## Al3As2Sb (P3m1, trigonal), point defect Va_{Al}[0] (next to 4 As), supercell size: 24 atoms, reference: pure elements
r²SCAN results
remark: doubtful
energy of formation: 3.9 eV

## Zr2HfN3(001) surface (Immm, orthorhombic), thickness t = 19.4 Å
GGA-PBE results
⟨d_NN⟩: 2.236 angstrom
separation of the film's two opposite outermost atomic planes: 17.58 angstrom
shortest interatomic distance: 2.151 angstrom

## GaFe3, film, in (110) orientation,, t ≈ 8 Å, outermost Fe atoms replaced with Ru
revPBE results
mean density of states in a window of roughly ±0.2 eV centred on E_F: 0.963 states/eV per atom
spin polarization around the Fermi energy: -1.89 %
largest on-site spin moment: 2.318 μB

## Hg2AsI (R3m, rhombohedral), 2D sheet, 1L
r2SCAN+D4 results
mean density of states in a window of roughly ±0.2 eV centred on E_F: 0.044 states/eV per atom

## Al2NiCo (P2/m, monoclinic)
DFT-LDA results
remark: doubtful: it includes the strain energy of another functional's geometry
E_f: -0.3 eV per atom

## PdNi, film, in (110) orientation,, t_film ≈ 8 Å, surface ∥ parent {100}_cubic, outermost Ni → Au
GGA-PBE results
net magnetic moment μ: 0.3 μB per atom

## NbWSSe3 (P3m1), neutral W-on-Se antisite (site 2 of 3), 24-atom cell
rev-vdW-DF2 results
mean outward NN displacement Δr around the defect: -0.307 angstrom
maximum atomic displacement in the host lattice: 0.349 angstrom

## arsenopyrite (FeAsS), (001) slab, thickness t = 10.5 Å
DFT-LDA results
remark: doubtful
⟨d_NN⟩: 2.168 angstrom
separation of the film's two opposite outermost atomic planes: 8.658 angstrom
shortest interatomic distance: 2.082 angstrom